1. CaMg30NiO32 [P4/mmm, no. 123]: r2SCAN+U minimum magnesium–oxygen bond distance d_min 2.01 Å, minimum nickel–oxygen bond distance d_min 2.02 Å, minimum calcium–oxygen bond distance d_min 2.21 Å
2. Hf6ON [P-31c]: DFT-r2SCAN magnitude of CQ(O) 0.096 MHz, O NQR frequency ν_NQR (highest line) 0.029 MHz, electric field gradient Vzz at N -0.35 ×10²¹ V/m², η of the EFG at N 0.00, magnitude of CQ(N) 0.171 MHz, N NQR frequency ν_NQR (highest line) 0.128 MHz
3. Sc2SbTe [P6_3/mmc, no. 194]: r2SCAN+rVV10 ε″ (interband, 0.5 eV) 8.6, ε″ (interband, 0.75 eV) 17, ε″ (interband, 1 eV) 14, ε″ (interband, 1.25 eV) 12, ε″ (interband, 1.5 eV) 9.5, ε″ (interband, 2 eV) 8.9
4. HfMnGa5 [P4/mmm, no. 123]: DFT-r2SCAN (ρλ)_max (worst transport axis) 31.2 ×10⁻¹⁶ Ω m²
5. CaLa2MgRu [P4/mmm, no. 123]: DFT-r2SCAN formation energy per atom -0.1 eV per atom
6. Mg2Pd2Si3 [C2/m, no. 12]: DFT-r2SCAN density of states at the Fermi level 0.28 per eV per atom
7. VGaAsO [P4/nmm]: DFT-r2SCAN minimum vanadium–oxygen bond distance d_min 2.06 Å, minimum gallium–arsenic bond distance d_min 2.51 Å
8. Tl2TcClF5 [I4mm, no. 107]: DFT-r2SCAN minimum technetium–fluorine bond distance d_min 1.93 Å, minimum technetium–chlorine bond distance d_min 2.35 Å, minimum thallium–fluorine bond distance d_min 3.12 Å